DD-r2SCANH with spin-orbit coupling gives As$_{2}$Mg$_{4}$O$_{9}$ [No. 14] a difference between the lowest direct and fundamental band gaps (E$_{dir}$ − E$_{g}$) in DD-r2SCANH of 0.00 eV. DFT-r2SCAN predicts that the fluorine interstitial (F$_\text{i}$) in NbPSc [No. 62] has a single-atom fluorine binding energy in the host of 3.79 eV, a relaxation volume Ω$_{rel}$ of an interstitial fluorine atom of 9.2 Å^3 and a M$_{tot}$(host cell + one F atom) − M$_{tot}$(host cell) of 0.00 Bohr magnetons. DFT-r2SCAN gives a (203)-oriented CuPt$_{2}$ surface [No. 62] a workfunction of 5.45 eV. r2SCAN+rVV10 predicts that Se$_{4}$SnY$_{5}$ [No. 87] has a net spin moment of 0.00 μB per atom. a fit to the RPA's screening (on r2SCAN's bands) predicts that rhombohedral aluminum carbide [No. 166] has an inverse screening length of 1.33 Å⁻¹. r2SCAN+U gives the (1-10) surface of Y3CuO6 [P-1] a γ$_{surf}$ of 0.96 J/m². DFT-r2SCAN gives a (201)-oriented Hf$_{2}$Ir surface [No. 62] a workfunction of 3.43 eV. DFT-r2SCAN gives a (100)-oriented β-silver molybdate surface (remark: may be polar) a γ$_{surf}$ of 0.84 J/m². DFT-r2SCAN predicts that the (211) surface of Ti6HgBi [Pm-3] has a workfunction of 3.69 eV. DFT-r2SCAN gives the (105) surface of Sc5SbSe4 [Immm] a workfunction of 3.32 eV. DD-r2SCANH with spin-orbit coupling gives BaPd$_{2}$S$_{4}$ [No. 11] a theoretical energy band gap of 1.70 eV. GW (G0W0@r2SCAN) gives NaNd5Se8 [I-4] (remark: 4f levels left out) a theoretical energy band gap of 2.81 eV. RPBE gives a (0001)-oriented BHf$_{4}$N$_{2}$ surface [No. 166] (slab: large) a RPBE-calculated hydrogen adsorption energy ΔE_H* of -1.23 eV. r2SCAN+rVV10 gives Ba$_{3}$CF$_{7}$O$_{3}$Sc [No. 63] a modulus of elasticity in shear of 24 GPa and a modulus of elasticity of 65 GPa. r2SCANh predicts that Al$_{15}$BiSe$_{8}$Si$_{8}$ [No. 5] has a theoretical energy band gap of 1.57 eV. DFT-r2SCAN gives spinel magnesium orthogermanate (remark: with most of the surface rearranged) an area fraction of {001} facets in the Wulff shape of 36.8 %. DFT-r2SCAN predicts that an isolated Ni solute atom in Co$_{7}$Pt [No. 225] has a Ni solution energy E$_{sol}$ of -0.26 eV, a nickel solution energy E$_{sol}$ at saturation of -0.17 eV and a change in crystal volume on incorporating a single nickel impurity of -6.6 Å^3. DFT-r2SCAN gives alpha-yttrium dicarbide a γ (most stable face and termination) of 0.75 J/m² and a work function of the most stable termination of the lowest-energy surface of 2.43 eV. DFT-r2SCAN gives C$_{3}$La$_{2}$Th$_{2}$ [No. 166] a γ (most stable face and termination) of 0.44 J/m² and a work function of the most stable termination of the lowest-energy surface of 3.39 eV. r2SCAN+rVV10 gives Hf$_{3}$ScSi$_{4}$ [No. 6] an atomic volume of 17.0 Å³ per atom. DFT-HSE06 predicts that Ag$_{2}$CuPS$_{4}$ [No. 31] has a theoretical energy band gap of 2.22 eV. r2SCAN+rVV10 predicts that ordered GaSb$_{0.75}$As$_{0.25}$ [No. 121] has an elongation of the equilibrium crystal shape of 1.01, an equilibrium morphology flatness of 1, an area fraction of the dominant facet family in the Wulff shape of 52 %, an average surface energy γ$_{avg}$ of the Wulff particle of 0.733 J/m², a 5 nm particle formation energy of -0.094 eV atom⁻¹ and a sphericity of the Wulff shape of 0.94. DFT-r2SCAN gives a (001)-oriented BGaTa$_{4}$ surface [No. 125] a workfunction of 4.79 eV. a hydrogen-like model (on r2SCAN's band mass) predicts that the rhodium interstitial (Rh$_\text{i}$) in Ge$_{64}$Pt [No. 166] (remark: a hydrogen-like estimate) has a position of the defect's donor level below E$_{CBM}$ of 0.00 eV and an energy separation between the deepest defect level and the nearest band edge of 0.00 eV. r2SCAN+rVV10 predicts that Cu$_{2}$Ga$_{2}$La [No. 139] has a bulk elastic modulus of 96 GPa. DFT-HSE06 predicts that Ag$_{4}$Ge$_{2}$HgS$_{7}$ [No. 9] has a theoretical energy band gap of 1.66 eV. the study of a defect (r2SCAN, against HSE06's band edges) predicts that V on Zr's site in Bi2ZrO5 [Pnma] has an E$_{f}$(defect) at E$_{F}$ = (E$_{V}$ + E$_{C}$)/2 for the most favorable chemical potentials of 2.01 eV. DFT-r2SCAN predicts that a (11$\bar{2}$1)-oriented AsCoCr surface [No. 189] (remark: on the CoAs side of (11−21), with the saddle 0.19 eV below the gas) has a dissociative adsorption barrier of gas-phase H$_{2}$O (r2SCAN) of 0.00 eV. DFT-r2SCAN gives STi$_{3}$ [No. 63] a density ρ of 4.83 g/cc, a signed distance to the hull of all other phases (positive above) of -12 meV atom⁻¹ and a DOS at the Fermi level of 0.64 per eV per atom. DFT-r2SCAN predicts that CaSn [Cmcm] has a heat of formation of -0.75 eV atom⁻¹. Experimentally, it has a formation enthalpy of -38 kcal/mol (298 K). DFT-HSE06 predicts that Sr4BiV6MoO22 [P1] has a theoretical smallest direct band-gap energy E$_{g}$,dir of 2.10 eV. DFT-r2SCAN gives the (001) surface of Rb2BaNb2O7 [I4/mmm] a γ$_{surf}$ of 0.16 J/m².